MS1 predicts that Ta₂Mg₂O₇ (space group Fd3̄m) has an average electron effective mass of 0.52 mₑ.
LDA (VWN) predicts that InYRbCsO₄ (space group P2/m) has an average electron effective mass of 0.30 mₑ.
DFT (PBEsol) predicts that MgCu2SiTe4 (space group I-42m) (remark: doubtful) has an average electron effective mass of 0.10 mₑ.
rVV10 gives ZrHf₂SSe₅ (space group Cm) (remark: doubtful) an average electron effective mass of 0.51 mₑ.
DFT (PBEsol) gives CsB₃S₅ (space group P1) an average electron effective mass of 1.06 mₑ.
DFT (r2SCAN) gives Cd₂HgS₂Se (space group I4̄m2) an average electron effective mass of 0.08 mₑ.
DFT (PBEsol) predicts that ZnZrO3 (space group R3c) has an average electron effective mass of 0.48 mₑ.
DFT (PBEsol) gives Ti₂PbSnO₆ (space group I4mm) (remark: doubtful) an average electron effective mass of 0.91 mₑ.